Calculated properties

According to LDA, Co₃RuNb₂Si₄ (P-4m2) (P = 15 GPa) has a density of states within about 0.2 eV of the Fermi level of 0.439 states/eV per atom.
According to PBEsol+SOC, Y2Co5P2 (P4/mmm) has a density of states within about 0.2 eV of the Fermi level of 0.645 states/eV per atom, a largest spin moment on one atom of 0.433 μB and a largest orbital moment on one atom, in size of 0.034 μB.
At the rVV10 level, MoTiNbS₆ (P3m1) ((0001) plane strained biaxially by +2%) (remark: doubtful: the average over energy may be far from the value at the Fermi level itself, and can even change the other way) shows a density of states within about 0.2 eV of the Fermi level of 0.569 states/eV per atom.
According to rev-vdW-DF2, PtMo₂S₆ (P-3m1) has a density of states within about 0.2 eV of the Fermi level of 0.290 states/eV per atom.
At the vdW-DF2 level, monoclinic BiBaO₃ (C2/m) shows a density of states within about 0.2 eV of the Fermi level of 0.153 states/eV per atom.
According to r²SCAN, CuAg (P2₁/m) has a density of states within about 0.2 eV of the Fermi level of 0.299 states/eV per atom.
At the GGA-PBEsol level, Nb7Pb (I4/mmm) shows a density of states within about 0.2 eV of the Fermi level of 1.170 states/eV per atom.
According to r²SCAN, In₂ScBaO₆ (R-3) has a density of states within about 0.2 eV of the Fermi level of 1.037 states/eV per atom.
According to HSE, ZrNbSTe₃ (P3m1) (keeping the NbPtSTe₃ lattice) has a density of states within about 0.2 eV of the Fermi level of 0.577 states/eV per atom.
According to r²SCAN, Pt₄Pd (C2/m) (-1% [010] uniaxial strain) has a density of states within about 0.2 eV of the Fermi level of 1.786 states/eV per atom, an energy relative to the unstrained cell of 0.715 meV/atom and a uniaxial stress, positive in tension of -1.952 GPa.
According to M11-L, oP10-FeB₄ ((001) plane strained biaxially by -3%) has a density of states within about 0.2 eV of the Fermi level of 0.283 states/eV per atom.
At the optB88-vdW level, Ti₄PbZnN₂ (P-6m2) shows a density of states within about 0.2 eV of the Fermi level of 0.620 states/eV per atom.
According to r²SCAN, ZrNbGa (I4/mmm) (+3% uniaxial strain along [110], other dimensions held) has a density of states within about 0.2 eV of the Fermi level of 0.849 states/eV per atom, an energy relative to the unstrained cell of 13.22 meV/atom and a uniaxial stress, positive in tension of 7.591 GPa.
According to GGA-PBEsol, W₇Ta (P4/mmm) ((100) plane strained biaxially by +2%) has a density of states within about 0.2 eV of the Fermi level of 0.383 states/eV per atom, an energy relative to the unstrained cell of 20.06 meV/atom and a mean in-plane stress, positive in tension of 9.713 GPa.
At the OFR2 level, W₃Ta₅ (R32) (+2% [0001] uniaxial strain) shows a density of states within about 0.2 eV of the Fermi level of 1.072 states/eV per atom.
According to r²SCAN, Cu₂CaO₃ (Cmmm) has a density of states within about 0.2 eV of the Fermi level of 0.324 states/eV per atom.
At the r²SCAN level, Ti₃TaP₄ (C2) (P = 16 GPa) shows a density of states within about 0.2 eV of the Fermi level of 0.805 states/eV per atom.
According to mBEEF, AgAcTeO₆ (P312) (remark: doubtful: a missing or small moment may come from starting with too little spin, or none) has a density of states within about 0.2 eV of the Fermi level of 0.910 states/eV per atom.
At the OFR2 level, Lu₅Se₄S (I4/mmm) shows a density of states within about 0.2 eV of the Fermi level of 0.373 states/eV per atom.
At the HSE level, Ga₂Nb₅TiC₂ (Amm2) (keeping the Zr₅TiGa₂C₂ lattice) shows a density of states within about 0.2 eV of the Fermi level of 0.338 states/eV per atom.
According to SCAN, Rh₆CrLa (P4/mmm) has a density of states within about 0.2 eV of the Fermi level of 0.890 states/eV per atom.
At the r²SCAN+rVV10 level, Al₅Ag₄Ni (P3m1) shows a density of states within about 0.2 eV of the Fermi level of 0.342 states/eV per atom.
At the r²SCAN level, GaB₄As₃P₂ (R3m) shows a density of states within about 0.2 eV of the Fermi level of 0.093 states/eV per atom.
At the HSE level, FeMn₃B₃C (Pm) ((001) plane strained biaxially by +1.6%) (remark: doubtful: it relaxed to a cell whose proportions differ from the given one's by over 8%) shows a density of states within about 0.2 eV of the Fermi level of 0.224 states/eV per atom, a spin polarisation near the Fermi level of -13.65 %, a largest spin moment on one atom of 3.484 μB, an energy relative to the unstrained cell of 5.455 meV/atom and a mean in-plane stress, positive in tension of 6.097 GPa.